Formula & Space group & Theory & Formation energy [eV per atom] \\
\hline
Nb₃VC₂N₂ & P3m1, No. 156 & vdW-DF3-opt2 & -0.79 \\